Calculated properties

formula & symmetry & system & functional & remark & result \\
\hline
elementary step CH3CH2I* + * → CH3CHI* + H* on Ni(111) & - & - & optB88-vdW//rev-vdW-DF2 & the same calculation in rev-vdW-DF2 missed its lab check; the path may rise further; only an estimate, as no saddle converged; a reactant or product has no intact minimum; further bonds break past the saddle & forward activation barrier from the adsorbed reactant 0.33 eV; apparent activation energy relative to the gas-phase reactant -0.78 eV \\
monoclinic zirconium(IV) oxide & - & defect pair of Ti incorporated on the Zr sublattice and an O vacancy, charge +1, spin 1/2, on the O site with 3 Zr at a mean 2.09 Å, about C1 symmetry, nucleus: Zr with 6 O at 2.00 to 2.25 Å, 3.59 Å from the atom with the most spin & HSE06 & hardly checked against measurements for such a metal; the isotropic part lacks core polarization & ⁹¹Zr dipolar hyperfine term T (A∥ = a_iso + 2T) -0.90 MHz \\
the reaction Mo(PF3)4* → Mo(PF3)3* + PF3* on Si-terminated Mo5Si3(110) & - & - & r²SCAN+rVV10//rev-vdW-DF2 & the same calculation in rev-vdW-DF2 missed its lab check; no saddle was found on the path & barrier along the proposed path, relative to the adsorbed reactant 0.65 eV \\
reaction Mo(CH2CHCH2)Cp(CO)2* + O* → Mo(cyclo[CCHCHCHCH])(CH2CHCH2)(CO)2* + OH* on Mo(110) precovered with 4.6 O per nm² & - & 1.75 nm² cell & rev-vdW-DF2 & this method missed its lab check on clean surfaces' barriers; the barrier may be too high, as the path starts above the reactants' lowest state; the clean surface's cell may differ in width & ETS(covered) − ETS(clean), both relative to the gas phase 1.08 eV \\
CH2NH* → CHNH* + H* step on a η2-CuAl(001) slab with Al/Cu termination, Miller indices referred to axes b < c < a & - & - & harmonic transition-state theory on rev-vdW-DF2 & this method missed its lab check on barriers & decadic logarithm of the forward rate coefficient in s⁻¹ at 200 °C 7.1; decadic logarithm of the forward rate coefficient in s⁻¹ at 300 °C 8.2; decadic logarithm of the forward rate coefficient in s⁻¹ at 400 °C 9.0; lg(k_rev/s⁻¹) at 300 °C, site-normalised, unit coverages 10.8; log10 of the fraction of gas-phase collisions with the surface that lead to reaction at 300 °C 0.0 \\
otherwise H-passivated (110) surface of Si & - & gain peak (mostly the Si-H stretch of SiH bonded to three Si) in the infrared difference spectrum (after less before, reacting groups only, field normal to the surface, 20 cm-1 line width) of the step SiH3CH3(g) → SiH3* + CH3* (at two bonded surface atoms (bare Si and bare Si)), 1.3 nm² cell & r²SCAN+rVV10 & the product may have lower forms & harmonic wavenumber 2137 cm^-1 \\
tungsten mononitride & #221 & Ar interstitial migration, at rest Ar takes a site of N and pushes that atom out, at the highest saddle for diffusion in three dimensions, Ar next to 6 N and 5 W, host N displaced off the lattice sites & r²SCAN & rough, from a coarse k-mesh & trace of the relaxation volume tensor 13.8 Å³ \\
monoclinic HfO2 & P21/c & Ba on Hf's site next to N on O's site, charge +2, spin 1/2, on the O site with 3 Hf at a mean 2.08 Å, about C1 symmetry, nucleus: N with 2 O at 1.34 to 1.36 Å, 2 Hf at 2.26 to 2.67 Å and 1 Ba at 2.85 Å, part of the defect and with the most spin & PBEsol on HSE06 geometries & - & ¹⁴N Fermi contact hyperfine constant 33.1 MHz; ¹⁴N anisotropic hyperfine constant b (A∥ = a + 2b) 33.5 MHz; quadrupolar coupling constant CQ for nitrogen-14 5.04 MHz; net unpaired spin inside the atomic Voronoi polyhedron 0.549 electrons \\
cubic zinc-blende ZnO with Si substituted on 2.08% of the cation sites and 2.08% of the cation sites left vacant for charge compensation & - & stress-free, one quasi-random Zn46SiO48 cell & HSE06 on r²SCAN+rVV10 geometries & this method missed its lab check & calculated bandgap (counting any defect levels) 2.28 eV \\
gas-phase MoO2Br2 + SiHCl → MoO2(SiHBrCl)Br insertion intermediate & - & singlet, with both the old and the new bonds & PW6B95-D3(BJ)//ωB97X-D3(BJ) & not checked against measurements & H(298 K) − ΣH(free reactants, 298 K) -150.8 kJ/mol \\
gas-phase ion-pair formation e⁻ + Mn(OH)(hfac) → Mn(OH)⁺ + hfac⁻ + e⁻ & - & hfac: hexafluoroacetylacetonato & r²SCAN-D4//ωB97X-D3(BJ) & not checked against measurements & reaction threshold energy from thermochemistry at 0 K 8.12 eV \\
TiO2 (rutile, P4₂/mnm, clean (110) surface) & - & ligand transfer O* + Htfac → O-H* + tfac* (tfac = trifluoroacetylacetonate), which hands tfac to a top Ti atom (originally bonded to 5 O), 1.15 nm² cell & r²SCAN+rVV10 & sensitive to the slab's thickness & length of the newly formed O-Ti bond in the product 1.99 Å; length of the newly formed H-O bond in the product 0.96 Å \\
c-boron monoarsenide & - & defect pair of Be incorporated on the B sublattice and a H interstitial, charge 0, Cs symmetry, atom: the defect's Be, with 1 H and 4 As as neighbours & r²SCAN & - & largest principal self-force constant with all other atoms frozen 18.9 eV/Å²; on-site IFC (intermediate axis, other atoms fixed) 16.5 eV/Å²; on-site force constant along the softest direction (all other atoms fixed) 6.78 eV/Å² \\
reaction Rh(EtCp)(cod)* → Rh(cyclo[C(CHCH3)CHCHCHCH])(cod)* + H* on Rh(111) precovered with 7.6 O per nm² & - & 1.57 nm² cell, cod: 1,5-cyclooctadiene & rev-vdW-DF2 & this method missed its lab check on clean surfaces' barriers; includes a transfer of charge that depends on the cell, and is probably overstated; the layer has a lower arrangement that the search missed; the layer rearranges into a higher form than its reference, and a lower one may exist; the search may have missed a lower arrangement of the layer & forward activation barrier from the adsorbed reactant 0.79 eV \\
zinc-blende indium monophosphide & #216 & defect pair of Be incorporated on the In sublattice and a H interstitial, charge 0, atom: Be with 3 P at 2.15 Å, part of the defect & r²SCAN & - & net Bader charge on Be in the ground state 1.57 e \\
1L-HfS2 on polar 1L-CuGaP2Se6 & - & √3×√3 on 1×1 cells, rotated by 30°, the polar layer strained to fit, as the polar layer's dipole switches from away from HfS2 to toward it & HSE06-D3(BJ) on r²SCAN+rVV10 geometries & not checked against measurements & Δ[φ(vacuum above) − φ(vacuum below)] 0.682 V \\